r²SCAN run on BaSrDy₄O₈ (space group #26) finished: volumetric mass density = 7.89 g/cm^3, energy above the lowest-energy combination of other phases = 4 meV atom⁻¹
HSE run on ullmannite-type BiIrSe finished: calculated E_g = 1.21 eV
HSE run on GaTiTaO6 (space group P42nm) finished: atomic volume = 10.6 Å3/atom
r²SCAN+rVV10 run on AgSn2As3 (space group Cc) finished: bulk modulus K = 59 GPa
r²SCAN run on reidite-type hafnium silicate finished: bulk modulus K = 257 GPa
BSE on r²SCAN run on Cu₂CdGeSe₂S₂ (space group #5) finished: S K-edge linear dichroism = 0.33 Mb, BSE core-exciton binding energy of the first S K-edge peak = -0.2 eV
HSE run on La₂SnO₅ (space group #62) finished: calculated E_g = 4.56 eV
GGA-PBEsol run on cadmium telluride, temperature: 300 finished: maximum directional κ_lat at room temperature from the phonon BTE with PBEsol force constants = 5.93 W m-1 K-1, κ_l,avg (300 K, isotopically pure, BTE, PBEsol) = 6.08 W m-1 K-1, τ_4ph⁻¹/τ_tot⁻¹ of heat-carrying modes (300 K, BTE, PBEsol) = 36.0 %, PBEsol BTE phonon MFP at 50% thermal conductivity accumulation at room temperature = 163.8 nm, a-axis lattice thermal conductivity at room temperature (BTE, PBEsol) = 5.93 W m-1 K-1, κ_ph,b (300 K, PBEsol BTE) = 5.93 W m-1 K-1; vs experiment: thermal conductivity 6.3 W/(m K) (cubic, 300 K)
r²SCAN run on SrMg₂O₃ (space group #164) finished: magnetization M = 0.00 μB/atom
HSE run on Al₂Te₄O₁₁ (space group #7) finished: high-frequency relative permittivity = 3.63, lowest zone-center optical phonon frequency = 38 cm^-1, highest Γ-point phonon frequency including LO–TO splitting = 876 cm^-1
phonons alone in r²SCAN, at 300 K run on Zr3SbN (space group Cmcm) finished: electron MFP at room temperature from r²SCAN = 4.6 nm
Boltzmann equation in r²SCAN, with Te's mass set to 70 run on CuGa₂AsTe₂ (space group #119), temperature: 300, mass of: Te, mass: 70.0 finished: directionally averaged κ_L at room temperature from the r2SCAN phonon BTE with one element's mass altered = 13.21 W m-1 K-1, largest eigenvalue of κ_lat (r2SCAN, phonon BTE, T = 300 K, one element's mass altered) = 14.79 W m-1 K-1, lattice thermal conductivity along the least conductive direction at room temperature (BTE, r2SCAN, one element's atomic mass modified) = 10.04 W m-1 K-1, r2SCAN-BTE phonon thermal conductivity anisotropy factor (highest/lowest direction) at room temperature after changing the atomic mass of one element = 1.47, r2SCAN BTE isotope-pure κ_ph at room temperature, averaged over directions, with one element assigned a different mass = 13.38 W m-1 K-1, r²SCAN BTE mode-averaged phonon linewidth normalized by frequency at room temperature with mass substitution on one element = 1.27 %
r²SCAN run on (100) NiPdTe surface (space group #62), no spin finished: specific surface energy = 0.81 J m-2
HSE run on BaS3 (space group P-421m), carriers: holes finished: hole effective mass along the lightest direction (HSE06, no SOC) = 1.39 mₑ, HSE06 hole effective mass along the heaviest direction without SOC = 1.68 mₑ, assured hole density-of-states effective mass (HSE06, without SOC) = 2.38 mₑ, p-type Fermi surface complexity factor calculated with HSE06 neglecting spin–orbit interaction = 1.9, assured hole Fermi surface complexity factor (HSE06, without SOC) = 1.9, minimum vertical separation between the two highest valence bands near the VBM (HSE06 without SOC) = 0.00 eV
HSE run on Ag₂MgGeO₄ (space group #7) finished: calculated smallest direct gap = 2.32 eV
r²SCAN run on Na6Au2Zn (space group C2/m) finished: magnetization M = 0.00 μB/atom